Computed values

Task: estimate the B2GP-PLYP-D3(BJ)//ωB97X-D3(BJ) result for the gas-phase dissociative ionization e⁻ + Zn(EtCp) → Zn⁺ + EtCp + 2 e⁻ (remark: not checked against measurements).
Answer: thermochemical threshold energy at 0 K 9.93 eV

Task: estimate the B2GP-PLYP-D3(BJ)//ωB97X-D3(BJ) result for the gas-phase ion-pair formation e⁻ + CF3CH2OH → CF3⁻ + CH2OH⁺ + e⁻ (parent molecule: 2,2,2-trifluoroethanol) (remark: not checked against measurements).
Answer: thermochemical threshold energy at 0 K 9.82 eV

Task: estimate the B2GP-PLYP-D3(BJ)//ωB97X-D3(BJ) result for O⁻ formation from gaseous WOBr₂ by electron-induced ion-pair dissociation, leaving WBr₂⁺ (remark: not checked against measurements; a ground state's spin is unsure).
Answer: thermochemical threshold energy at 0 K 14.28 eV

Q: What does B2GP-PLYP-D3(BJ)//ωB97X-D3(BJ) give for Br⁻ formation from gaseous IrOBr by electron-induced ion-pair dissociation, leaving IrO⁺ (remark: not checked against measurements)?
A: The thermochemical threshold energy at 0 K is 9.93 eV.